DFT results

HISS predicts that trigonal Gd3As2Bi [#164] has a volume of 27.6 Å3/atom.

r2SCAN gives rhombohedral Y2Pt3Zn [#166] a volume of 18.4 Å3/atom.

HSE06 predicts that rhombohedral TlVF6 [#166] (constrained to the TlTaF6 lattice) (remark: without LO-TO splitting) has a highest-frequency Γ mode without LO–TO splitting of 681 cm-1.

revM06 gives CuInSiS4 [I-4] (-1% biaxial strain in the (001) plane) a computed band gap Eg of 4.55 eV.